Computed values

harmonic transition-state theory on rev-vdW-DF2 gives MoO2I2* → MoO2I* + I* on Mo(110) precovered with 8.9 C/nm² (1.12 nm² cell) (remark: this method missed its lab check on clean surfaces' barriers; the layer has a lower arrangement that the search missed; the surface itself rearranges; the layer rearranges into a higher form than its reference, and a lower one may exist; may include a further rebuilding of the surface) a log10 of the reaction probability per collision from the gas (300 °C, if the layer doesn't block it) of 0.0.
harmonic transition-state theory on rev-vdW-DF2 gives the reaction Ru(cymene)(chd)* → Ru(cyclo[CH2CHCHCHCHCH])(cymene)* + H* on Ru(0001) precovered with 5.0 H per nm² (1.59 nm² cell, chd: 1,3-cyclohexadiene, cymene: p-cymene) (remark: this method missed its lab check on clean surfaces' barriers; the search may have missed a lower arrangement of the layer; any barrier to entering the layer is left out; may be too fast, as any rise to the separated fragments isn't counted) a log10 of the reaction probability per collision from the gas (300 °C, if the layer doesn't block it) of 0.0.